Formula & Space group & Theory & Longitudinal sound speed in the polycrystalline material [km s⁻¹] & Transverse acoustic velocity v_T in polycrystalline form [km s⁻¹] & Debye characteristic temperature from elastic data [K] \\
\hline
cubic MgPt4Ag & F-43m & PET-OMat-S (machine-learned potential) & 3.804 & 1.674 & 216.5 \\